{"formula": "individual Ru atom on an uncovered GaN(10-10) substrate", "xc": "r2SCAN+rVV10", "d_min(adatom–N) at the saddle point of the lowest-energy hopping path [angstrom]": 1.97, "perpendicular height at the transition state for the most favourable hop, referenced to the clean surface's highest atom [angstrom]": 1.72, "Bader charge at the saddle point of the lowest-barrier hop [e]": 0.21, "absolute Hirshfeld spin moment of the adatom at the saddle point of the easiest hop [Bohr magnetons]": 1.89}
{"formula": "a single Mn adatom on bare TiN(100)", "xc": "r2SCAN+rVV10", "closest N separation at the energetically most favourable adsorption site [angstrom]": 2.01, "adsorption height at the most stable site, measured from the clean surface's topmost atom [angstrom]": 1.98, "q_Bader at the most stable adsorption site [e]": 0.09, "abs(μ_spin) on the adatom (Hirshfeld, lowest site) [Bohr magnetons]": 4.77}
{"formula": "individual W atom on an uncovered ZrN(100) substrate", "xc": "r2SCAN+rVV10", "remark": "the program warned about an electronic state", "d_min(adatom–N) at the saddle point of the lowest-energy hopping path [angstrom]": 2.08, "perpendicular height at the transition state for the most favourable hop, referenced to the clean surface's highest atom [angstrom]": 1.59, "Bader charge at the saddle point of the lowest-barrier hop [e]": 0.14, "absolute Hirshfeld spin moment of the adatom at the saddle point of the easiest hop [Bohr magnetons]": 1.34}
{"formula": "a single Si adatom on bare AlN(10-10)", "xc": "r2SCAN+rVV10", "d_min(adatom–N) at the saddle point of the lowest-energy hopping path [angstrom]": 1.84, "perpendicular height at the transition state for the most favourable hop, referenced to the clean surface's highest atom [angstrom]": 1.57, "Bader charge at the saddle point of the lowest-barrier hop [e]": 0.32, "absolute Hirshfeld spin moment of the adatom at the saddle point of the easiest hop [Bohr magnetons]": 0.00}